## tetragonal LaNiSiN [P4/nmm], (100) face, d_slab = 3.8 Å
BEEF-vdW results
density of states within about 0.2 eV of the Fermi level: 0.348 states/eV per atom

## hexagonal Ti₂TaZn₆ [P6/mmm], (101̄0) face, d_slab = 6.3 Å
HSEsol results
density of states within about 0.2 eV of the Fermi level: 0.583 states/eV per atom

## tetragonal Sr₂GaAl₇ [P4̄m2], lithium substituting for gallium (Li_{Ga}), 1 out of 4
r²SCAN results
lattice constant a: 4.441 Å
lattice constant c: 11.21 Å
mean distance from the doped site to its 4 nearest neighbours: 2.678 Å
change in volume per atom: 0.034 %

## hexagonal Ca₃Ag₃AsSb₂ [P6̄2m], (101̄0) face, d_slab = 19.0 Å
GGA-PBEsol results
computed band gap: 0.00 eV

## monoclinic LaBiO₄ [C2/c]
GGA-PBEsol results
computed band gap: 0.96 eV

## tetragonal SrTaIr₂Al [I4̄m2], neutral aluminum on the iridium site (Al_{Ir}), 25-atom cell, chemical potentials of the pure elements
HSE06 results
remark: doubtful: it includes the strain energy of another functional's geometry
defect formation energy: 1.73 eV

## tetragonal Fe₃CoNi [P4mm]
HSE06 results
density of states within about 0.2 eV of the Fermi level: 0.466 states/eV per atom
spin polarisation near the Fermi level: -57.74 %
largest spin moment on one atom: 3.134 μB

## orthorhombic Nb₆SeS₃ [Amm2]
MS-B86bl results
remark: doubtful: it includes the strain energy of another functional's geometry
energy of mixing from Nb3Se2 and Nb3S2 in the I4/mmm structure: -4.562 meV/atom

## Fr2TaCl6 [Fm-3m], S substituting for Cl, 1 in 24
r2SCAN+SOC results
substitution energy: 0.24 eV

## Zr4SnSe5Te5 [P3m1], Bi substituting for Te (site 5 of 5), 1 in 15
rVV10 results
density of states within about 0.4 eV of the Fermi level: 0.398 states/eV per atom

## rhombohedral KRhF₆ [R3̄], (112̄0) face, d_slab = 3.7 Å
HSE06 results
surface energy: 0.07 J/m²

## monoclinic Zr₂Ta₂WC₅ [Cm], neutral zirconium-site vacancy (V_{Zr}) (site 2 of 2), 30-atom cell, chemical potentials of the pure elements
vdW-DF2 results
remark: doubtful: it includes the strain energy of another functional's geometry
defect formation energy: 4.25 eV

## rhombohedral Ti₃TaC₂ [R3̄m], neutral xenon interstitial (Xeᵢ), 24-atom cell, chemical potentials of the pure elements
HSE06 results
remark: doubtful: it includes the strain energy of another functional's geometry
defect formation energy: 9.18 eV

## La4Ir2Rh [C2/m]
r²SCAN results
lattice constant a: 14.45 Å
lattice constant b: 4.360 Å
lattice constant c: 7.404 Å
density: 8.643 g/cm³
mean distance to the nearest neighbour: 2.856 Å
β of the conventional cell: 120.8 °

## Ru2Cu7Al3 [P3m1], Zn substituting for Cu (next to 4 Al and 10 Cu), 14.3% Zn
LDA results
density of states within about 0.4 eV of the Fermi level: 0.530 states/eV per atom

## cubic Mn₂IrSi [F4̄3m]
LDA results
remark: doubtful: it includes the strain energy of another functional's geometry
energy of formation: -0.37 eV per atom

## monoclinic RhPt₂Cu₂Ni₃ [C2/m]
HISS results
remark: doubtful: it includes the strain energy of another functional's geometry
energy of mixing from RhPt2Cu5 and RhPt2Ni5 in the I4/mmm structure: 275.0 meV/atom

## hexagonal La₃AgSnS₇ [P6₃], phosphorus substituting for sulfur (P_{S}) (site 2 of 3), 1 out of 14
Hartree-Fock results
net spin moment of the cell: 1 μB
largest spin moment on one atom: 0.381 μB

## rhombohedral Ba₂AuP [R3m], (112̄0) face, d_slab = 4.6 Å
r²SCAN results
ionization potential: 3.05 eV

## karelianite (V₂O₃)
HISS results
largest spin moment on one atom: 1.683 μB
experimental value: ordered moment 1.2 μB (for V)

## hexagonal CoNi₂InSb [P6̄m2]
SevenNet-0 (machine-learned potential) results
volume: 15.7 Å³ per atom

## rhombohedral AgInSe₂ [R3̄m], gold substituting for indium (Au_{In}), 1 out of 7
HSE06 results
computed widest gap near the Fermi level: 0.768 eV
computed gap between filled and empty levels: 0.768 eV
experimental value: undoped AgInSe2 (chalcopyrite, I-42d): band gap 1.24 eV (direct)

## rhombohedral LiAuH₂ [R3̄m], (112̄0) face, d_slab = 14.1 Å
optB86b-vdW results
ionization potential: 5.03 eV

## Zr₄S₇Se, phosphorus substituting for sulfur (P_{S}) (site 3 of 3) in a sheet, 1 out of 21
HSE06 results
computed widest gap near the Fermi level: 1.618 eV
computed gap between filled and empty levels: 0.000 eV

## monoclinic SrCuMnSe₃ [P2₁/m], (010) face, d_slab = 7.8 Å
BEEF-vdW results
density of states within about 0.2 eV of the Fermi level: 0.309 states/eV per atom
spin polarisation near the Fermi level: 99.96 %
largest spin moment on one atom: 3.629 μB

## monoclinic AuSn₃ [C2], neutral tin on the gold site (Sn_{Au}), supercell size: 32 atoms
GGA-PBEsol results
mean outward shift of the defect site's first shell of neighbours: 0.164 Å
largest shift of a host atom: 0.259 Å

## monoclinic SnSe₃ [P2₁/m], (100) face, d_slab = 11.1 Å
HSE06 results
computed band gap: 0.49 eV

## Ca2ZrO4 [Pbam], (100) surface, 11.4 Å film
HSE06 results
electron affinity: 2.82 eV

## tetragonal UNI [P4/nmm], 2D sheet, 2-layer
LDA+U results
electron affinity: 4.03 eV

## monoclinic InAl₂NAs₂ [Cm], (010) face, d_slab = 7.5 Å
r2SCAN+D3(BJ) results
surface energy: 0.71 J/m²

## monoclinic Ti₃VC₂N₂ [C2/m], (010) face, d_slab = 6.0 Å
LDA results
work function: 3.80 eV

## Pb5SSe4 [I4/m], (110) surface, 13.6 Å film
HSE06 results
ionization potential: 5.01 eV